crystal, case, functional, remark, smallest-magnitude principal value of the ¹¹B hyperfine tensor [MHz], principal ¹¹B hyperfine coupling constant with the second-largest absolute value [MHz], ¹¹B principal hyperfine component A_zz (largest in magnitude) [MHz], core-polarization correction to the ¹¹B Fermi-contact hyperfine coupling [MHz]
h-BN, "nitrogen antisite on the boron site (N_{B}), at the measured lattice, charge -1, spin 1/2, about Cs symmetry, nucleus: B with 3 N at 1.43 to 1.44 Å, 2.43 Å from the atom with the most spin, mean of 2 alike", HSE06 hybrid DFT, "a lower, rearranged state exists; in a test radical the isotropic part was over 25% off the all-electron value", 12.8, 13.8, 19.5, -1.07